Computed values

We ran r²SCAN+SOC on a neutral Ga-on-vanadium antisite defect (site 1 of 4) in GaV₈C₄ [P1̄, No. 2] (26-atom cell) and found that its density of states within about 0.4 eV of the Fermi level is 0.624 states/eV per atom.